Simulation summary

Calculations on cyclo[C(CH<sub>2</sub>CH<sub>3</sub>)CH<sub>2</sub>CH<sub>2</sub>CH<sub>2</sub>CH<sub>2</sub>CH<sub>2</sub>]_ads → cyclo[C(CH<sub>2</sub>CH<sub>3</sub>)CH<sub>2</sub>CH<sub>2</sub>CH<sub>2</sub>CH<sub>2</sub>CH]_ads + H_ads at the ruthenium (10-11) surface with optB88-vdW//rev-vdW-DF2 (remark: not checked against measurements) yield a reaction energy relative to isolated adsorbed species, without coadsorbate interactions of -0.59 eV.